Calculated properties

1. MnFeTi₂O₆ in No. 1: r2SCAN+U overpotential for the oxygen evolution reaction (OER) 0.45 V, free energy change from *OH to *O 1.68 eV, ΔG(*OH) 1.53 eV
2. Zn₃CoO₄ in No. 31: r2SCAN+U overpotential for the oxygen evolution reaction (OER) 0.64 V, free energy change from *OH to *O 1.87 eV, ΔG(*OH) 0.41 eV, absolute deviation of the OH* → O* reaction free energy from 1.6 eV 0.27 eV
3. CaCo₃V₄O₁₂ in No. 1: r2SCAN+U overpotential for the oxygen evolution reaction (OER) 1.73 V
4. spinel MnFe₂O₄ in No. 227: r2SCAN+U overpotential for the oxygen evolution reaction (OER) 0.55 V, free energy change from *OH to *O 1.78 eV, ΔG(*OH) 1.65 eV
5. KNiPO₄ in No. 33: r2SCAN+U overpotential for the oxygen evolution reaction (OER) 1.04 V, free energy change from *OH to *O 2.27 eV, ΔG(*OH) 1.66 eV, absolute deviation of the OH* → O* reaction free energy from 1.6 eV 0.67 eV
6. Ni10Co5O16 in R-3m: r2SCAN+U overpotential for the oxygen evolution reaction (OER) 0.63 V, free energy change from *OH to *O 1.86 eV, ΔG(*OH) 1.40 eV
7. V₄O₉ in No. 60: r2SCAN+U overpotential for the oxygen evolution reaction (OER) 1.42 V, free energy change from *OH to *O 0.54 eV, ΔG(*OH) 0.69 eV
8. HgFe₂O₄ in No. 227: r2SCAN+U overpotential for the oxygen evolution reaction (OER) 0.95 V, free energy change from *OH to *O 2.18 eV, ΔG(*OH) 1.58 eV
9. Mn₄Sb₂O₉ in No. 165, u: Mn 2.7: r2SCAN+U with 2.7 eV on Mn overpotential for the oxygen evolution reaction (OER) 0.76 V, free energy change from *OH to *O 1.99 eV, ΔG(*OH) 1.12 eV
10. FeAlCrO4 in Imma: r²SCAN overpotential for the oxygen evolution reaction (OER) 1.17 V, free energy change from *OH to *O 1.06 eV, ΔG(*OH) -0.19 eV
11. Ge₂VO₆ in No. 136, face: (1 0 0): r2SCAN+U overpotential for the oxygen evolution reaction (OER) 0.92 V, free energy change from *OH to *O 1.08 eV, ΔG(*OH) 0.63 eV
12. CaCdFeGaO₅ in No. 19: r2SCAN+U overpotential for the oxygen evolution reaction (OER) 1.07 V, free energy change from *OH to *O 2.30 eV, ΔG(*OH) 0.62 eV